DFT results

We ran HSE06 on r²SCAN geometries on a Zn atom (bonded to 5 O; 2.56 Å from the defect) at interstitial H (charge +1; as a hydroxyl; nearest metals Zn at 2.3 Å, In at 2.5 Å, Zn at 2.6 Å, Ga at 2.6 Å and Zn at 2.8 Å) in amorphous InGaZnO4 (remark: such values missed their lab check; a learned potential made the glass) and found that its ⁶⁷Zn quadrupolar coupling constant C_Q is -13.2 MHz.